First-principles data

| Compound | Symmetry | Functional | Result | lab value |
|---|---|---|---|---|
| Ba3Fe3TaSi2O14 | P321 | r2SCAN+U | modulus of rigidity 40.0 GPa; Young's modulus 105 GPa; transverse contraction ratio 0.31; mass density 5.16 g/cm^3; modulus of hydrostatic compression 92.0 GPa; universal anisotropic index 0.31 | - |
| Tl2Mn2InSe6 | C2/m | r2SCAN+rVV10 | μ0M 0.29 T; Fermi-level spin polarization 92 % | - |
| Ba3IrZn2 | Pnma | r2SCAN meta-GGA | ΔHf -0.26 eV/atom | - |
| K3Nd2AcTe6 | C2/m | r2SCAN+rVV10 shifted to the HSE06 gap | refractive index at 589 nm normal to the ab plane 2.56; refractive index along the b axis at 589 nm 2.83; refractive index along the a axis at 589 nm 2.83 | - |
| Rb4CdNp3O12 | Im-3m | r2SCAN+U | V/N 15.8 A^3/atom | - |
| KYCdBr6 | P-31c | r2SCAN+rVV10 | E above hull 26 meV atom⁻¹; E_coh 3.46 eV/atom; mass density 3.88 g/cm^3 | - |
| Zn2GaAl3 | C2/m | r2SCAN meta-GGA | B0 84 GPa | - |
| sylvite (KCl) | - | r2SCAN+rVV10 | elastic constant C11 52.3 GPa; elastic constant C12 5.4 GPa; elastic constant C44 6.2 GPa | C11 39.8 GPa (rock-salt, single crystal, 293 K), C12 6.9 GPa (sylvite, single crystal, 298 K), C44 6.2 GPa (rock-salt, single crystal, 293 K) |
| Ba2MgSnS5 | Cmc2_1 | r2SCAN+rVV10 | barycentre of the filled part of the S 3p band referenced to the valence band edge Ev -1.77 eV | - |
| LiFeAlH6 | P6_3 | r2SCAN meta-GGA | E above hull 0.0 meV atom⁻¹; E_coh 2.88 eV/atom; mass density 2.28 g/cm^3 | - |
| Li2Te2O5 | P2_1/c | r2SCAN+rVV10 | Pugh ratio (K/G) 1.26; speed of longitudinal sound waves 3.81 km/s; transverse speed of sound 2.36 km/s; average sound speed v_avg 2.61 km/s; Debye temp. 326 K; minimal lattice thermal conductivity (k_min) 0.84 W/(m K) | - |
| Mg2PdBi | Pmma | r2SCAN meta-GGA | free-carrier plasma frequency 5.78 eV; Fermi-surface rms average of vF 8.66 ×10⁵ m/s; product of electrical resistivity ρ and carrier mean free path λ 14.1 ×10⁻¹⁶ Ω m²; min. plasma freq. 4.54 eV; max. plasma freq. 7.15 eV; ρ × λ (best axis) 10.4 ×10⁻¹⁶ Ω m² | - |
| Rb3AcU2O9 | P-3m1 | r2SCAN meta-GGA | mean atoms-in-molecules (AIM) charge on Rb 0.85 e; mean atoms-in-molecules (AIM) charge on Ac 2.31 e; mean atoms-in-molecules (AIM) charge on U 2.97 e; mean atoms-in-molecules (AIM) charge on O -1.20 e | - |
| Ti3InB | Pm-3m | r2SCAN meta-GGA | electric field gradient Vzz at Ti -12.2 ×10²¹ V/m²; quadrupole asymmetry parameter for titanium 0.01; Ti quadrupolar coupling constant CQ (absolute value) 73.1 MHz; highest Ti NQR frequency 15.7 MHz; electric field gradient Vzz at In 0.17 ×10²¹ V/m²; quadrupole asymmetry parameter for indium 0.00 | - |
| La2Co2AlC | Immm | r2SCAN meta-GGA | mean atoms-in-molecules (AIM) charge on La 1.42 e; mean atoms-in-molecules (AIM) charge on Co -1.16 e; mean atoms-in-molecules (AIM) charge on Al 0.87 e; mean atoms-in-molecules (AIM) charge on C -1.38 e | - |
| Ag2Mn2Fe(PO4)3 | C2 | r2SCAN+U | effective mass of holes in a direction inclined at 13° to [10−1] 3.6 m0; effective mass of holes in a direction inclined at 23° to [101] 11 m0; effective mass of holes in the b direction 37 m0 | - |
| RbHfSe2F | P21/m | r2SCAN+rVV10 | electric field gradient Vzz at Rb -2.74 ×10²¹ V/m²; quadrupole asymmetry parameter for rubidium 0.15; Rb quadrupolar coupling constant CQ (absolute value) 8.83 MHz; highest Rb NQR frequency 4.43 MHz; electric field gradient Vzz at Hf -15.4 ×10²¹ V/m²; quadrupole asymmetry parameter for hafnium 0.01 | - |
| MgFe2NbO6 | P1 | r2SCAN+U | E above hull 24 meV atom⁻¹; mass density 4.99 g/cm^3 | - |
| RaNi4O8 | R-3m | r2SCAN+U | minimum Ni–O interatomic distance 1.87 Å; minimum Ra–O interatomic distance 2.76 Å | - |
| La6As5F | C2/m | r2SCAN+rVV10 | B0 66 GPa | - |
| Y2Pd3Au2 | C2/m | r2SCAN meta-GGA | B0 116 GPa | - |
| TiGeO3 | I4/m | r2SCAN+U+rVV10 | Bader volume averaged over Ti sites 7.0 Å³; Bader volume averaged over Ge sites 19.6 Å³; Bader volume averaged over O sites 13.2 Å³ | - |
| K3Rh(C2O4)2Cl2·4H2O | C2/m | HSE06 hybrid DFT | calculated energy gap 3.92 eV | - |
| Ca2IrAl | R3m | r2SCAN+rVV10 | Bader volume averaged over Ca sites 24.6 Å³; Bader volume averaged over Ir sites 51.5 Å³; Bader volume averaged over Al sites 12.6 Å³ | - |
| Hf4C2BiSb | P-6m2 | r2SCAN meta-GGA | electric field gradient Vzz at Sb -16.2 ×10²¹ V/m²; quadrupole asymmetry parameter for antimony 0.00; Sb quadrupolar coupling constant CQ (absolute value) 213 MHz; highest Sb NQR frequency 63.8 MHz | - |
| Ag8ZnAl4 | C2/m | r2SCAN meta-GGA | average interband dielectric loss factor ε″ over the 800–2500 nm band 31 | - |
| VMoIr6 | P-6m2 | r2SCAN meta-GGA | B0 358 GPa | - |
| C14H13NO6Zn | P-1 | r2SCAN+rVV10 | n(N 2p) per atom summed over filled states 3.7; barycentre of the filled part of the N 2p band referenced to the valence band edge Ev -4.37 eV; n(H 1s) per atom summed over filled states 0.6; barycentre of the filled part of the H 1s band referenced to the valence band edge Ev -5.40 eV; n(Zn 3d) per atom summed over filled states 10; barycentre of the filled part of the Zn 3d band referenced to the valence band edge Ev -4.14 eV | - |
| HfCu2Au | Pmmn | r2SCAN meta-GGA | calculated energy gap 0.00 eV | - |
| Li2PbThTe4 | P2/m | r2SCAN+rVV10 shifted to the HSE06 gap | refractive index at 589 nm in a direction 9° from the a axis 3.45; refractive index along the b axis at 589 nm 3.73; 589 nm index of refraction with vibration direction nearly normal to (001) 3.80 | - |
| ScCo4Sn6 | I-42m | r2SCAN meta-GGA | net magnetic moment μ 0.13 μB per atom | - |
| Ca5Au2N4 | P4/ncc | r2SCAN meta-GGA | E above hull 20 meV atom⁻¹; E_coh 4.14 eV/atom; mass density 5.23 g/cm^3; formation enthalpy with spin-orbit coupling -0.830 eV/atom | - |